With PBE0-D3(BJ)//ωB97X-D3(BJ), we obtain for the gas-phase dissociation ScEt2(OH) → ScEt(OH) + C2H5 (remark: not checked against measurements) a BDE(0 K) of 2.69 eV.
Calculations on the second transition state in the aqueous cleavage of the Si-H bond of SiH-H on an edge of a ten-atom cage cut from silicon and capped with H, as on a (100) face (a cluster model of silicon) by HF2⁻ with NH4⁺ (3 further explicit waters, etchant at 1 mol/L, its parts already together, associative path; at this point: Si-H breaks and H transfer) with B3LYP-D4/C-PCM yield a Si(central)–H(leaving) bond length of 1.875 angstrom and an imag. freq. (abs. value) of 330 1/cm.
Calculations on O solute at the Σ9(221)[1-10] STGB in bcc W (Γ = 1/0.90 atoms/nm²) with DFT-r2SCAN (remark: this method missed its lab check) yield a minimum segregation energy over all sites, relative to an interstitial site in bulk W (negative if bound) of -3.54 eV.
Calculations on a Cl atom (in Cl2Ge; bonded to Ge; one of 2 alike) of the adsorbed product of the step O-H* + O-GeCl3* → (O)2GeCl2* + HCl (earlier: GeCl4 binds at O-H and loses Cl as HCl) on a-SiO2 (4.1 OH/nm²) (coverage 0.69 × 10¹⁴ cm⁻²) with PBEsol ΔSCF on r2SCAN+rVV10 geometries (remark: its lab check passed, but had no case like this; one small patch, and a learned potential made the glass; the surface is metastable, as it has a lower form; the product may have lower forms) yield a Cl 2p3/2 binding energy (referenced to the vacuum level of the adsorbate-free surface, calibrated to one measured line) of 205.78 eV.